Relaxed structures from a DFT study of SiH3CH3 adsorbed on Si-terminated NiSi2(111) precovered with 7.8 CO per nm²

They can include metastable forms and reference structures, such as a clean host or a free molecule. Learned potentials proposed many of the starting structures, and made any amorphous part.

A slab (C10H6Ni36O9Si73), relaxed in rev-vdW-DF2 with the first 54 atoms held:
134
Lattice="11.5344 0 0 -5.7672 9.9891 0 0 0 30" pbc="T T F"
Si 0 2.22 6
Si 3.845 2.22 6
Si 7.69 2.22 6
Si -1.922 5.55 6
Si 1.922 5.55 6
Si 5.767 5.55 6
Si -3.845 8.879 6
Si 0 8.879 6
Si 3.845 8.879 6
Ni 1.922 1.11 6.785
Ni 5.767 1.11 6.785
Ni 9.612 1.11 6.785
Ni 0 4.44 6.785
Ni 3.845 4.44 6.785
Ni 7.69 4.44 6.785
Ni -1.922 7.769 6.785
Ni 1.922 7.769 6.785
Ni 5.767 7.769 6.785
Si 0 0 7.57
Si 3.845 0 7.57
Si 7.69 0 7.57
Si -1.922 3.33 7.57
Si 1.922 3.33 7.57
Si 5.767 3.33 7.57
Si -3.845 6.659 7.57
Si 0 6.659 7.57
Si 3.845 6.659 7.57
Si 1.922 1.11 9.139
Si 5.767 1.11 9.139
Si 9.612 1.11 9.139
Si 0 4.44 9.139
Si 3.845 4.44 9.139
Si 7.69 4.44 9.139
Si -1.922 7.769 9.139
Si 1.922 7.769 9.139
Si 5.767 7.769 9.139
Ni 0 0 9.924
Ni 3.845 0 9.924
Ni 7.69 0 9.924
Ni -1.922 3.33 9.924
Ni 1.922 3.33 9.924
Ni 5.767 3.33 9.924
Ni -3.845 6.659 9.924
Ni 0 6.659 9.924
Ni 3.845 6.659 9.924
Si 0 2.22 10.709
Si 3.845 2.22 10.709
Si 7.69 2.22 10.709
Si -1.922 5.55 10.709
Si 1.922 5.55 10.709
Si 5.767 5.55 10.709
Si -3.845 8.879 10.709
Si 0 8.879 10.709
Si 3.845 8.879 10.709
Si 0.041 0.003 12.285
Si -1.906 3.315 12.269
Si 1.953 3.346 12.266
Si 5.776 3.307 12.265
Si 0.026 6.614 12.276
Si 7.687 6.632 12.282
Si 3.858 6.653 12.287
Si -1.904 9.94 12.277
Si 1.949 9.93 12.288
Ni 3.849 2.189 12.998
Ni 7.7 2.174 13.032
Ni 0.037 2.251 13.041
Ni -1.916 5.529 13.029
Ni 5.757 5.513 13.084
Ni -3.829 8.841 13.091
Ni 0.014 8.802 13.095
Ni 3.909 8.871 13.074
Ni 1.955 5.543 13.174
Si 5.77 1.065 13.729
Si 1.935 1.095 13.816
Si 9.652 1.118 13.796
Si 7.702 4.397 13.783
Si 3.861 4.375 13.889
Si -0.001 4.455 13.893
Si -1.925 7.718 13.91
Si 5.795 7.724 13.901
Si 1.982 7.778 13.914
Si 3.896 2.204 15.335
Si 7.654 2.131 15.371
Si 0.07 2.312 15.385
Si -1.962 5.486 15.404
Si 5.744 5.506 15.444
Si -0.028 8.757 15.448
Si 3.932 8.961 15.439
Si 1.97 5.532 15.513
Si -3.843 8.906 15.451
Ni 5.722 0.967 15.994
Ni 1.93 1.107 16.14
Ni 9.676 1.181 16.092
Ni 7.655 4.338 16.067
Ni -0.007 4.486 16.342
Ni 5.821 7.736 16.309
Ni 2.019 7.86 16.332
Ni 3.909 4.322 16.362
Ni -2.008 7.684 16.353
Si 3.835 0.111 16.931
Si 7.713 0.152 16.928
Si 5.866 3.112 16.931
Si 9.568 3.314 16.889
Si 7.659 6.493 16.907
Si -0.048 6.673 16.912
Si 3.89 6.678 16.852
Si 0.011 0.19 16.991
Si 2.018 3.193 16.971
C 3.946 5.261 18.134
C 1.243 7.421 18.134
C -2.007 8.615 18.138
C 5.766 8.607 18.099
C 0.794 4.06 18.151
C 7.273 0.946 18.69
C 6.352 2.347 18.688
C 9.366 3.299 18.725
C 7.539 6.039 18.705
O 5.698 8.283 19.235
O 0.607 4.354 19.282
O 3.969 5.008 19.285
O 1.519 7.513 19.275
O -2.064 8.318 19.282
H 0.23 1.291 19.522
O 7.546 0.476 19.758
H 3.251 1.002 19.788
O 5.99 2.761 19.754
O 7.52 5.729 19.812
O 9.3 3.374 19.872
H 2.91 2.748 19.983
C 2.802 1.758 20.45
Si 1.008 1.347 20.816
H 3.394 1.772 21.377
H 0.888 0.014 21.47
H 0.365 2.387 21.667

A slab (C10H6Ni36O9Si73), relaxed in rev-vdW-DF2 with the first 54 atoms held:
134
Lattice="11.5344 0 0 -5.7672 9.9891 0 0 0 30" pbc="T T F"
Si 0 2.22 6
Si 3.845 2.22 6
Si 7.69 2.22 6
Si -1.922 5.55 6
Si 1.922 5.55 6
Si 5.767 5.55 6
Si -3.845 8.879 6
Si 0 8.879 6
Si 3.845 8.879 6
Ni 1.922 1.11 6.785
Ni 5.767 1.11 6.785
Ni 9.612 1.11 6.785
Ni 0 4.44 6.785
Ni 3.845 4.44 6.785
Ni 7.69 4.44 6.785
Ni -1.922 7.769 6.785
Ni 1.922 7.769 6.785
Ni 5.767 7.769 6.785
Si 0 0 7.57
Si 3.845 0 7.57
Si 7.69 0 7.57
Si -1.922 3.33 7.57
Si 1.922 3.33 7.57
Si 5.767 3.33 7.57
Si -3.845 6.659 7.57
Si 0 6.659 7.57
Si 3.845 6.659 7.57
Si 1.922 1.11 9.139
Si 5.767 1.11 9.139
Si 9.612 1.11 9.139
Si 0 4.44 9.139
Si 3.845 4.44 9.139
Si 7.69 4.44 9.139
Si -1.922 7.769 9.139
Si 1.922 7.769 9.139
Si 5.767 7.769 9.139
Ni 0 0 9.924
Ni 3.845 0 9.924
Ni 7.69 0 9.924
Ni -1.922 3.33 9.924
Ni 1.922 3.33 9.924
Ni 5.767 3.33 9.924
Ni -3.845 6.659 9.924
Ni 0 6.659 9.924
Ni 3.845 6.659 9.924
Si 0 2.22 10.709
Si 3.845 2.22 10.709
Si 7.69 2.22 10.709
Si -1.922 5.55 10.709
Si 1.922 5.55 10.709
Si 5.767 5.55 10.709
Si -3.845 8.879 10.709
Si 0 8.879 10.709
Si 3.845 8.879 10.709
Si 7.731 0.002 12.273
Si -1.882 3.343 12.282
Si 1.946 3.299 12.286
Si 5.779 3.315 12.266
Si 0.051 6.628 12.279
Si 7.696 6.637 12.269
Si 3.831 6.662 12.285
Si -5.715 9.988 12.288
Si -1.873 9.953 12.271
Ni 3.879 2.181 13.045
Ni 5.727 5.538 13.035
Ni 0.057 8.851 13.031
Ni 0.013 2.22 13.116
Ni 7.723 2.229 13.051
Ni 1.942 5.492 13.144
Ni -1.889 5.575 13.066
Ni -3.785 8.84 13.056
Ni 3.891 8.909 13.051
Si 7.694 4.462 13.725
Si 1.956 1.08 13.827
Si 5.816 1.082 13.79
Si 1.979 7.75 13.816
Si 5.795 7.755 13.809
Si 9.619 1.124 13.885
Si -0.009 4.436 13.941
Si 3.863 4.373 13.894
Si -1.843 7.766 13.898
Si 3.947 2.134 15.413
Si 7.734 2.284 15.407
Si 5.643 5.527 15.388
Si -1.92 5.555 15.44
Si -3.738 8.754 15.403
Si 0.11 8.83 15.406
Si 3.942 8.956 15.406
Si 0.074 2.166 15.458
Si 2.001 5.444 15.508
Ni 7.633 4.557 15.977
Ni 1.992 0.992 16.13
Ni 5.881 1.054 16.08
Ni 2.059 7.717 16.108
Ni 5.795 7.769 16.131
Ni 9.631 1.161 16.309
Ni 3.881 4.279 16.374
Ni -0.054 4.402 16.379
Ni -1.774 7.764 16.358
Si 3.951 0.023 16.905
Si 2.004 3.115 16.936
Si 5.932 3.254 16.934
Si 9.418 3.399 16.948
Si 7.584 6.614 16.916
Si 0.146 6.653 16.89
Si 1.966 9.928 16.86
Si 3.937 6.729 16.963
Si -5.595 9.88 16.978
C 10.429 0.797 18.098
C 0.669 3.85 18.137
C 3.878 5.181 18.136
C -2.624 7.282 18.11
C 8.42 3.69 18.639
C 4.118 0.308 18.722
C 6.838 3.249 18.699
C 0.538 6.9 18.677
C 1.73 9.9 18.681
O 10.227 1.061 19.235
O 0.422 3.912 19.29
O 3.788 4.902 19.281
O -2.369 7.387 19.262
H 6.331 6.458 19.482
O 8.879 4.272 19.588
H 4.365 7.844 19.663
O 6.325 3.063 19.768
O 0.747 7.023 19.803
H -4.98 8.838 19.816
O 1.581 9.876 19.825
O 4.26 0.467 19.854
Si 5.75 7.634 20.207
C 5.735 7.358 22.053
H 5.14 6.468 22.3
H 6.757 7.201 22.426
H 5.303 8.222 22.577

A slab (C10H6Ni36O9Si73), relaxed in rev-vdW-DF2 with the first 54 atoms held:
134
Lattice="11.5344 0 0 -5.7672 9.9891 0 0 0 30" pbc="T T F"
Si 0 2.22 6
Si 3.845 2.22 6
Si 7.69 2.22 6
Si -1.922 5.55 6
Si 1.922 5.55 6
Si 5.767 5.55 6
Si -3.845 8.879 6
Si 0 8.879 6
Si 3.845 8.879 6
Ni 1.922 1.11 6.785
Ni 5.767 1.11 6.785
Ni 9.612 1.11 6.785
Ni 0 4.44 6.785
Ni 3.845 4.44 6.785
Ni 7.69 4.44 6.785
Ni -1.922 7.769 6.785
Ni 1.922 7.769 6.785
Ni 5.767 7.769 6.785
Si 0 0 7.57
Si 3.845 0 7.57
Si 7.69 0 7.57
Si -1.922 3.33 7.57
Si 1.922 3.33 7.57
Si 5.767 3.33 7.57
Si -3.845 6.659 7.57
Si 0 6.659 7.57
Si 3.845 6.659 7.57
Si 1.922 1.11 9.139
Si 5.767 1.11 9.139
Si 9.612 1.11 9.139
Si 0 4.44 9.139
Si 3.845 4.44 9.139
Si 7.69 4.44 9.139
Si -1.922 7.769 9.139
Si 1.922 7.769 9.139
Si 5.767 7.769 9.139
Ni 0 0 9.924
Ni 3.845 0 9.924
Ni 7.69 0 9.924
Ni -1.922 3.33 9.924
Ni 1.922 3.33 9.924
Ni 5.767 3.33 9.924
Ni -3.845 6.659 9.924
Ni 0 6.659 9.924
Ni 3.845 6.659 9.924
Si 0 2.22 10.709
Si 3.845 2.22 10.709
Si 7.69 2.22 10.709
Si -1.922 5.55 10.709
Si 1.922 5.55 10.709
Si 5.767 5.55 10.709
Si -3.845 8.879 10.709
Si 0 8.879 10.709
Si 3.845 8.879 10.709
Si 0.053 -0.001 12.289
Si 7.732 0.002 12.273
Si -1.882 3.343 12.282
Si 1.946 3.3 12.286
Si 5.779 3.315 12.265
Si 0.051 6.628 12.279
Si 7.696 6.638 12.269
Si 3.831 6.663 12.285
Si -1.873 9.954 12.271
Ni 3.879 2.182 13.045
Ni 5.727 5.538 13.035
Ni 0.057 8.852 13.031
Ni 0.013 2.221 13.115
Ni 7.723 2.23 13.051
Ni 1.943 5.492 13.145
Ni -1.889 5.575 13.066
Ni -3.785 8.841 13.056
Ni 3.891 8.909 13.051
Si 7.694 4.462 13.725
Si 1.956 1.081 13.826
Si 5.816 1.083 13.79
Si 1.979 7.751 13.816
Si 5.795 7.756 13.809
Si 9.619 1.125 13.884
Si -0.009 4.436 13.941
Si 3.864 4.374 13.895
Si -1.843 7.766 13.898
Si 3.947 2.136 15.413
Si 7.734 2.286 15.406
Si 5.643 5.528 15.388
Si -1.92 5.556 15.44
Si -3.737 8.755 15.403
Si 0.11 8.831 15.407
Si 3.943 8.957 15.405
Si 0.075 2.167 15.458
Si 2.001 5.444 15.509
Ni 7.634 4.559 15.976
Ni 1.992 0.994 16.129
Ni 5.88 1.055 16.08
Ni 2.061 7.718 16.108
Ni 5.796 7.77 16.131
Ni 9.631 1.163 16.307
Ni 3.883 4.281 16.375
Ni -0.054 4.403 16.379
Ni -1.773 7.764 16.358
Si 3.951 0.024 16.905
Si 2.005 3.117 16.937
Si 5.932 3.255 16.935
Si 9.419 3.4 16.948
Si 7.585 6.615 16.917
Si 0.147 6.654 16.89
Si 1.966 9.93 16.86
Si 3.938 6.73 16.963
Si -5.595 9.882 16.977
C 10.429 0.799 18.095
C 0.67 3.851 18.137
C 3.881 5.184 18.138
C -2.621 7.282 18.111
C 8.421 3.689 18.639
C 4.115 0.309 18.723
C 6.839 3.248 18.699
C 0.541 6.902 18.677
C 1.728 9.903 18.68
O 10.227 1.062 19.232
O 0.422 3.914 19.29
O 3.792 4.905 19.283
O -2.365 7.386 19.263
H 6.339 6.472 19.531
O 8.881 4.269 19.588
H 4.377 7.868 19.676
H -4.966 8.866 19.738
O 6.326 3.06 19.768
O 0.749 7.024 19.803
O 1.578 9.881 19.825
O 4.255 0.468 19.855
Si 5.771 7.684 20.204
C 5.792 7.513 22.064
H 5.204 6.638 22.375
H 6.821 7.381 22.425
H 5.367 8.406 22.544

A slab (C10H6Ni36O9Si73), relaxed in rev-vdW-DF2 with the first 54 atoms held:
134
Lattice="11.5344 0 0 -5.7672 9.9891 0 0 0 30" pbc="T T F"
Si 0 2.22 6
Si 3.845 2.22 6
Si 7.69 2.22 6
Si -1.922 5.55 6
Si 1.922 5.55 6
Si 5.767 5.55 6
Si -3.845 8.879 6
Si 0 8.879 6
Si 3.845 8.879 6
Ni 1.922 1.11 6.785
Ni 5.767 1.11 6.785
Ni 9.612 1.11 6.785
Ni 0 4.44 6.785
Ni 3.845 4.44 6.785
Ni 7.69 4.44 6.785
Ni -1.922 7.769 6.785
Ni 1.922 7.769 6.785
Ni 5.767 7.769 6.785
Si 0 0 7.57
Si 3.845 0 7.57
Si 7.69 0 7.57
Si -1.922 3.33 7.57
Si 1.922 3.33 7.57
Si 5.767 3.33 7.57
Si -3.845 6.659 7.57
Si 0 6.659 7.57
Si 3.845 6.659 7.57
Si 1.922 1.11 9.139
Si 5.767 1.11 9.139
Si 9.612 1.11 9.139
Si 0 4.44 9.139
Si 3.845 4.44 9.139
Si 7.69 4.44 9.139
Si -1.922 7.769 9.139
Si 1.922 7.769 9.139
Si 5.767 7.769 9.139
Ni 0 0 9.924
Ni 3.845 0 9.924
Ni 7.69 0 9.924
Ni -1.922 3.33 9.924
Ni 1.922 3.33 9.924
Ni 5.767 3.33 9.924
Ni -3.845 6.659 9.924
Ni 0 6.659 9.924
Ni 3.845 6.659 9.924
Si 0 2.22 10.709
Si 3.845 2.22 10.709
Si 7.69 2.22 10.709
Si -1.922 5.55 10.709
Si 1.922 5.55 10.709
Si 5.767 5.55 10.709
Si -3.845 8.879 10.709
Si 0 8.879 10.709
Si 3.845 8.879 10.709
Si 11.526 0.011 12.289
Si -1.881 3.33 12.278
Si 1.981 3.335 12.285
Si 5.812 3.294 12.272
Si -3.835 6.645 12.272
Si 3.862 6.637 12.286
Si 0.025 6.667 12.287
Si -1.923 9.962 12.275
Si 1.95 9.956 12.287
Ni 7.741 2.192 13.039
Ni 5.791 5.514 13.032
Ni -1.902 5.551 13.046
Ni -3.883 8.866 13.041
Ni 3.904 2.18 13.062
Ni 0.059 2.259 13.059
Ni 1.936 5.556 13.115
Ni 3.86 8.839 13.131
Ni 0.002 8.892 13.081
Si 1.957 1.095 13.821
Si 9.672 1.106 13.807
Si 3.875 4.405 13.825
Si 7.725 4.413 13.804
Si -1.94 7.773 13.807
Si 5.839 1.103 13.897
Si 0.007 4.468 13.902
Si 5.776 7.706 13.885
Si 1.906 7.775 13.934
Si 3.964 2.084 15.417
Si 7.782 2.171 15.419
Si 0.125 2.316 15.412
Si 5.842 5.468 15.394
Si -1.897 5.554 15.424
Si -3.96 8.868 15.387
Si -0.056 8.881 15.447
Si 2.02 5.5 15.455
Si 3.905 8.819 15.488
Ni 9.766 1.106 16.098
Ni 3.919 4.315 16.138
Ni 7.768 4.378 16.113
Ni -2.018 7.793 16.104
Ni 1.98 1.096 16.157
Ni 5.904 1.069 16.37
Ni 0.037 4.514 16.358
Ni 5.753 7.65 16.356
Ni 1.888 7.767 16.362
Si 7.857 0.019 16.891
Si 0.092 0.088 16.936
Si -1.88 3.29 16.891
Si 5.854 3.323 16.921
Si 3.922 6.441 16.941
Si -3.798 6.578 16.91
Si -0.111 6.734 16.904
Si 2.105 3.212 16.979
Si -2.04 9.899 16.99
C 5.121 0.549 18.128
C 0.855 4.113 18.121
C 2.635 7.206 18.137
C 5.713 8.581 18.128
C 8.364 0.31 18.643
C 9.404 3.327 18.705
C 5.977 3.501 18.747
C 7.845 6.25 18.713
C -0.593 7.004 18.677
O 5.447 0.559 19.271
O 0.672 4.387 19.261
O 2.364 7.303 19.286
O 5.556 8.292 19.267
H -3.004 9.132 19.512
O 8.63 0.413 19.762
O -0.792 7.228 19.791
O 9.272 3.347 19.854
O 6.081 3.6 19.893
O 7.856 6.066 19.856
H 0.399 0.992 19.984
H 1.865 2.009 20.01
C 1.304 1.24 20.561
Si -3.404 9.707 20.846
H 0.982 1.683 21.515
H 3.608 0.068 21.587
H -4.142 8.648 21.589

A slab (C10H6Ni36O9Si73), relaxed in rev-vdW-DF2 with the first 54 atoms held:
134
Lattice="11.5344 0 0 -5.7672 9.9891 0 0 0 30" pbc="T T F"
Si 0 2.22 6
Si 3.845 2.22 6
Si 7.69 2.22 6
Si -1.922 5.55 6
Si 1.922 5.55 6
Si 5.767 5.55 6
Si -3.845 8.879 6
Si 0 8.879 6
Si 3.845 8.879 6
Ni 1.922 1.11 6.785
Ni 5.767 1.11 6.785
Ni 9.612 1.11 6.785
Ni 0 4.44 6.785
Ni 3.845 4.44 6.785
Ni 7.69 4.44 6.785
Ni -1.922 7.769 6.785
Ni 1.922 7.769 6.785
Ni 5.767 7.769 6.785
Si 0 0 7.57
Si 3.845 0 7.57
Si 7.69 0 7.57
Si -1.922 3.33 7.57
Si 1.922 3.33 7.57
Si 5.767 3.33 7.57
Si -3.845 6.659 7.57
Si 0 6.659 7.57
Si 3.845 6.659 7.57
Si 1.922 1.11 9.139
Si 5.767 1.11 9.139
Si 9.612 1.11 9.139
Si 0 4.44 9.139
Si 3.845 4.44 9.139
Si 7.69 4.44 9.139
Si -1.922 7.769 9.139
Si 1.922 7.769 9.139
Si 5.767 7.769 9.139
Ni 0 0 9.924
Ni 3.845 0 9.924
Ni 7.69 0 9.924
Ni -1.922 3.33 9.924
Ni 1.922 3.33 9.924
Ni 5.767 3.33 9.924
Ni -3.845 6.659 9.924
Ni 0 6.659 9.924
Ni 3.845 6.659 9.924
Si 0 2.22 10.709
Si 3.845 2.22 10.709
Si 7.69 2.22 10.709
Si -1.922 5.55 10.709
Si 1.922 5.55 10.709
Si 5.767 5.55 10.709
Si -3.845 8.879 10.709
Si 0 8.879 10.709
Si 3.845 8.879 10.709
Si 11.527 0.011 12.289
Si -1.881 3.33 12.278
Si 1.981 3.335 12.285
Si 5.812 3.295 12.272
Si -3.835 6.645 12.272
Si 3.862 6.637 12.286
Si 0.025 6.667 12.287
Si -1.923 9.963 12.275
Si 1.95 9.956 12.287
Ni 7.74 2.192 13.039
Ni 5.791 5.515 13.033
Ni -1.902 5.551 13.045
Ni -3.883 8.866 13.042
Ni 3.904 2.18 13.062
Ni 0.059 2.26 13.059
Ni 1.936 5.556 13.115
Ni 3.86 8.839 13.131
Ni 0.002 8.892 13.082
Si 1.957 1.096 13.821
Si 9.672 1.107 13.807
Si 3.875 4.405 13.825
Si 7.725 4.414 13.805
Si -1.941 7.772 13.808
Si 5.839 1.103 13.897
Si 0.006 4.468 13.902
Si 5.776 7.707 13.886
Si 1.906 7.775 13.934
Si 3.964 2.084 15.417
Si 7.782 2.172 15.419
Si 0.124 2.316 15.412
Si 5.843 5.469 15.394
Si -1.897 5.554 15.424
Si -3.96 8.868 15.387
Si -0.056 8.882 15.447
Si 2.02 5.5 15.456
Si 3.905 8.819 15.489
Ni 9.765 1.107 16.097
Ni 3.919 4.316 16.138
Ni 7.768 4.379 16.113
Ni -2.018 7.792 16.106
Ni 1.98 1.096 16.156
Ni 5.904 1.07 16.371
Ni 0.037 4.514 16.359
Ni 5.753 7.652 16.357
Ni 1.888 7.767 16.363
Si 7.857 0.02 16.892
Si 0.092 0.089 16.935
Si -1.881 3.29 16.891
Si 5.854 3.324 16.921
Si 3.922 6.441 16.942
Si -3.798 6.579 16.912
Si -0.11 6.734 16.905
Si 2.105 3.213 16.977
Si -2.04 9.899 16.989
C 5.12 0.551 18.128
C 0.855 4.109 18.123
C 2.635 7.206 18.137
C 5.713 8.585 18.129
C 8.362 0.31 18.645
C 9.402 3.323 18.705
C 5.976 3.502 18.746
C 7.839 6.251 18.715
C -0.588 7.002 18.679
O 5.443 0.563 19.272
O 0.67 4.379 19.264
O 2.364 7.301 19.286
O 5.555 8.297 19.269
H -2.986 9.107 19.522
O 8.626 0.411 19.764
O -0.791 7.215 19.793
O 9.27 3.343 19.855
O 6.077 3.601 19.893
O 7.855 6.064 19.857
H 0.482 1.048 19.967
H 1.983 2.011 20.009
C 1.388 1.264 20.556
Si -3.378 9.694 20.853
H 1.071 1.72 21.504
H 3.637 0.008 21.61
H -4.164 8.662 21.586

A slab (C10H6Ni36O9Si73), relaxed in rev-vdW-DF2 with the first 54 atoms held:
134
Lattice="11.5344 0 0 -5.7672 9.9891 0 0 0 30" pbc="T T F"
Si 0 2.22 6
Si 3.845 2.22 6
Si 7.69 2.22 6
Si -1.922 5.55 6
Si 1.922 5.55 6
Si 5.767 5.55 6
Si -3.845 8.879 6
Si 0 8.879 6
Si 3.845 8.879 6
Ni 1.922 1.11 6.785
Ni 5.767 1.11 6.785
Ni 9.612 1.11 6.785
Ni 0 4.44 6.785
Ni 3.845 4.44 6.785
Ni 7.69 4.44 6.785
Ni -1.922 7.769 6.785
Ni 1.922 7.769 6.785
Ni 5.767 7.769 6.785
Si 0 0 7.57
Si 3.845 0 7.57
Si 7.69 0 7.57
Si -1.922 3.33 7.57
Si 1.922 3.33 7.57
Si 5.767 3.33 7.57
Si -3.845 6.659 7.57
Si 0 6.659 7.57
Si 3.845 6.659 7.57
Si 1.922 1.11 9.139
Si 5.767 1.11 9.139
Si 9.612 1.11 9.139
Si 0 4.44 9.139
Si 3.845 4.44 9.139
Si 7.69 4.44 9.139
Si -1.922 7.769 9.139
Si 1.922 7.769 9.139
Si 5.767 7.769 9.139
Ni 0 0 9.924
Ni 3.845 0 9.924
Ni 7.69 0 9.924
Ni -1.922 3.33 9.924
Ni 1.922 3.33 9.924
Ni 5.767 3.33 9.924
Ni -3.845 6.659 9.924
Ni 0 6.659 9.924
Ni 3.845 6.659 9.924
Si 0 2.22 10.709
Si 3.845 2.22 10.709
Si 7.69 2.22 10.709
Si -1.922 5.55 10.709
Si 1.922 5.55 10.709
Si 5.767 5.55 10.709
Si -3.845 8.879 10.709
Si 0 8.879 10.709
Si 3.845 8.879 10.709
Si 7.687 0.013 12.292
Si -1.86 3.335 12.285
Si 1.968 3.301 12.271
Si 5.81 3.336 12.282
Si 0.023 6.645 12.278
Si -3.816 6.672 12.276
Si 3.856 6.651 12.265
Si -1.897 9.963 12.287
Si 5.774 9.966 12.271
Ni 1.95 5.522 13.049
Ni 5.794 5.572 13.031
Ni 3.816 8.87 13.021
Ni 0.061 2.177 13.077
Ni 3.898 2.198 13.06
Ni 7.751 2.261 13.065
Ni -1.908 5.573 13.098
Ni 0.018 8.847 13.111
Ni -3.84 8.88 13.081
Si 5.828 1.107 13.826
Si 9.65 1.091 13.832
Si 0.025 4.414 13.812
Si 3.892 4.427 13.791
Si 5.741 7.786 13.817
Si 1.996 1.096 13.882
Si 7.699 4.485 13.888
Si 1.938 7.722 13.899
Si -1.92 7.784 13.941
Si 0.158 2.111 15.436
Si 3.896 2.192 15.442
Si 7.809 2.316 15.399
Si 2 5.44 15.401
Si -1.823 5.523 15.436
Si 5.802 5.562 15.406
Si -3.889 8.871 15.44
Si 3.736 8.887 15.381
Si 0.084 8.837 15.48
Ni 5.917 1.127 16.114
Ni 0.058 4.337 16.122
Ni 3.939 4.395 16.092
Ni 5.687 7.795 16.111
Ni 9.662 1.111 16.157
Ni 2.046 1.039 16.337
Ni 7.732 4.521 16.326
Ni 1.925 7.652 16.316
Ni -1.94 7.779 16.359
Si 4.009 0.025 16.88
Si 5.814 3.307 16.882
Si 0.105 6.455 16.925
Si 3.885 6.582 16.883
Si 7.603 6.736 16.878
Si -1.748 3.231 16.952
Si 2.023 3.35 17.006
Si 5.668 9.92 16.968
Si 7.782 0.422 17.228
C 1.919 8.607 18.049
C 1.28 0.557 18.135
C 8.578 4.144 18.1
C -1.171 7.22 18.12
C 4.465 0.324 18.646
C 5.612 3.419 18.703
C 3.998 6.313 18.698
C 7.144 7.045 18.652
C 7.815 1.419 18.887
O 8.431 4.522 19.218
O 1.832 8.319 19.2
O 1.621 0.607 19.27
O -1.426 7.316 19.274
H -0.433 2.767 19.484
H 1.021 5.462 19.523
O 4.74 0.439 19.76
O 5.504 3.549 19.847
O 4.117 6.194 19.841
O 6.926 7.293 19.755
O 7.862 1.396 20.042
H 2.46 3.614 20.089
C -0.259 3.178 20.492
Si 1.214 4.338 20.498
H -1.172 3.7 20.81
H -0.086 2.33 21.17
H 1.429 4.927 21.852
